DFT results

With HSE06, we obtain for CIY (C2/m) (r2SCAN-optimized geometry with lattice parameters b < a < c) (remark: without dispersion, so weakly bound layers or chains may lie too far apart) a ⟨v$_{F}$⟩ of 6.32 ×10⁵ m/s. Calculations on gaseous Bi(OtBu) (name: (tert-butoxo)bismuth) with binary-encounter-Bethe (BEB) theory on Hartree-Fock orbitals with an ωB97M-V threshold (remark: not checked against measurements) yield a total electron-impact ionization cross section at 8 eV of 0.126 Å², a total electron-impact ionization cross section at 10 eV of 0.807 Å², a total electron-impact ionization cross section at 12 eV of 1.58 Å², a total electron-impact ionization cross section at 15 eV of 3.18 Å², a total electron-impact ionization cross section at 20 eV of 6.76 Å² and a total electron-impact ionization cross section at 30 eV of 11.9 Å². Calculations on the reaction N-H* + SiMe3(NMe2) → N-SiMe3* + HNMe2 (SiMe3(NMe2) = (dimethylamino)trimethylsilane) on AlN(0001) surface terminated by NH$_{2}$ on three quarters of the top Al and by NH$_{3}$ on the remaining quarter (surface cell area 1.00 nm², p = 10 Pa) with transition-state theory on r2SCAN+rVV10 (remark: not checked against measurements; the polar slab has an unscreened field) yield an Arrhenius desorption energy E$_{des}$ of the gaseous product, T = 250 °C of 0.35 eV, a log10 of the pre-exponential of the product desorption step in s⁻¹ at 250 °C of 15.7 and a 250 °C desorption rate constant of the gaseous product, as log10(k/s⁻¹) of 12.3. With r2SCAN+rVV10//rev-vdW-DF2, we obtain for the dissociation of adsorbed CH$_{3}$CHCH into adsorbed CH$_{3}$CCH and H on Mo/N-terminated β-Mo$_{2}$N(001) (remark: not checked against measurements) a reaction energy at infinite separation of the adsorbed species of -0.06 eV. With rev-vdW-DF2, we obtain for subsurface interstitial C under the Si-terminated CoSi2(111) surface (2.0 C atoms/nm², most stable site 2.58 to 5.16 Å deep) (remark: a whole plane shifted sideways, so it may depend on the slab's size; metastable, as a structure with a displaced host atom lies lower) a lowest of the three vibrational frequencies of C (host atoms fixed) of 305 cm-1, a second lowest of the three C normal-mode frequencies in a rigid host of 747 cm-1 and a C vibrational frequency (highest of three modes, frozen lattice) of 950 cm-1. With PBEsol + Boltzmann transport with a constant mean free path, we obtain for LaRh$_{3}$Si$_{2}$ (P6/mmm) (r2SCAN-relaxed structure) (remark: not checked against measurements) an orbital MR (B ⊥ I, Bλ = 100 T nm, three-axis average) of 1.6 %, an orbital MR (B ⊥ I, Bλ = 1000 T nm, three-axis average) of 28 %, a longitudinal orbital MR (three-axis average, field × mean free path = 100 T nm) of 0.73 % and a longitudinal orbital MR (three-axis average, field × mean free path = 1000 T nm) of 12 %. With transition-state theory on r2SCAN+rVV10, we obtain for H2 adsorbed on amorphous Si3N4 with 4.3 NH2 and 4.3 NH per nm², carrying the product of N-H* + Ru(C6H6)(chd) → N-Ru(C6H6)(chd·H)* (1.16 nm² cell, gas at 10 Pa) (remark: not checked against measurements; one patch of a glass that a learned potential made; the precursor's own reaction is doubtful; the slab has a lower form) a log10 of the fractional coverage of physisorbed or chemisorbed intact molecules in equilibrium with the gas at 250 °C, not counting reactions of -7.5. With CCSD(T)//ωB97X-D3(BJ), we obtain for dissociative electron attachment to gas-phase AlF$_{2}$Br yielding AlF$_{2}$⁻ + Br (remark: not checked against measurements) a 0 K thermochemical threshold energy of 2.28 eV. With transition-state theory on PBEsol with r2SCAN+rVV10's prefactor, we obtain for a lone Zn adatom on a single pseudomorphic Zn layer supported on Cu(100) (remark: not checked against measurements; the added element's arrangement is assumed; the prefactor is assumed, and may be tenfold off) an adatom-surface atom exchange rate per path at 25 °C of 8.3e+09 s⁻¹, an adatom-surface atom exchange rate per path at 100 °C of 2.9e+10 s⁻¹ and an adatom-surface atom exchange rate per path at 250 °C of 1.2e+11 s⁻¹. Calculations on BaP$_{2}$Ru$_{2}$ (I4/mmm) (r2SCAN-relaxed structure) with r2SCAN + Boltzmann transport with a constant mean free path (remark: this method missed its lab check) yield a 295 K Hall concentration (unsigned, from the mean Hall coefficient) of 2.81 ×10²² cm⁻³ and a Hall mobility per nm of mean free path at 295 K of 0.944 cm² V⁻¹ s⁻¹. With transition-state theory on r2SCAN+rVV10, we obtain for the reaction CH3* + H* → CH4(g) (recombinative desorption) at the two atoms of one dimer (Si-CH3 and Si-H) on 2×1-reconstructed Si(001) with all other surface sites terminated by Cl (2.36 nm² surface cell) (remark: this method missed its lab check on barriers; the reference surface relaxed to a lower form) a base-10 logarithm of the rate constant in s⁻¹ for crossing the activation barrier at 400 °C of -6.8, a base-10 logarithm of the rate constant in s⁻¹ for crossing the activation barrier at 600 °C of -2.1, a base-10 logarithm of the rate constant in s⁻¹ for crossing the activation barrier at 800 °C of 1.0 and a base-10 logarithm of the rate constant in s⁻¹ for crossing the activation barrier at 1000 °C of 3.0. Calculations on a fluorine dopant on an oxygen site (FO) in hexagonal lanthanum(III) oxide (P$\bar{3}$m1) (charge 0, spin 1/2, on the O site with 6 La at a mean 2.73 Å, about C3v symmetry, nucleus: La with 7 O at 2.37 to 2.86 Å, with the most spin, mean of 3 alike) with r2SCAN on HSE06 geometries (remark: this charge is never the stable one; the defect's images may have set the spin's place) yield a net unpaired spin inside the atomic Voronoi polyhedron of 0.091 electrons. Calculations on the transition state of the gas-phase reaction MoOF4 + SiH(OSiH3)3 → MoH(OSi(OSiH3)3)F4 (singlet path; second reactant: a molecular model of a hydride; surface modeled: silica) with ωB97X-D3(BJ) yield a bond-breaking Si···H distance of 1.72 Å, a Si-H Mayer bond order (breaking bond) of 0.36, a forming Mo–H bond length of 1.80 Å, a Mayer bond order of the developing molybdenum–hydrogen bond of 0.57, a forming Si–O bond length of 1.94 Å and a Mayer bond order of the developing silicon–oxygen bond of 0.53. With PBEsol, we obtain for a cadmium dopant on an aluminum site (CdAl) in corundum (aluminium oxide) (q = -1) an on-site force constant of Cd along the softest direction of 10.9 eV/Å², a Cd self-force constant in the principal direction of intermediate stiffness of 23.7 eV/Å² and an on-site force constant of Cd along the stiffest direction of 23.7 eV/Å². With HSE06 ΔSCF, we obtain for an O atom (bonded to 2 Si at 1.62 to 1.63 Å with an angle of 149°; 3.3 Å from the defect's centre; 0.6 Å into the amorphous SiO2 from the interface) at a Si dangling bond (backed by three Si, a centre of the Pb family) (charge 0; spin moment 1 μB; 1.1 Å into the Si from the interface) in a stack of SiO2 on Si(001) (model 2) (remark: atoms' shifts narrowly missed their lab check; one small model of the interface; the mean of any spin-split line) an oxygen 1s binding energy minus its average over the interior of the amorphous SiO$_{2}$ lacking the defect of -1.05 eV. Calculations on gaseous HfEtCl3 (name: trichloro(ethyl)hafnium) with ωB97M-V//ωB97X-D3(BJ) yield a change in cation energy upon geometry optimization from the neutral structure of -0.83 eV and an energy of the relaxed anion relative to the anion at the neutral geometry of -0.61 eV.